Calculated properties

1. aqueous-phase complexation reaction RuO(OH)<sub>4</sub> + C<sub>6</sub>H<sub>8</sub>O<sub>7</sub> ⇌ RuO<sub>2</sub>(C<sub>6</sub>H<sub>6</sub>O<sub>7</sub>)(H<sub>2</sub>O) + 2 H<sub>2</sub>O, ligand, in any protonation state: citrate: r2SCAN-D4/SMD//B3LYP-D4 with no outer waters (remark: not checked against measurements, and ωB97M-V/SMD's mean absolute error on binding constants is 9.3 log units) log K value for the reaction at 25 °C 1.3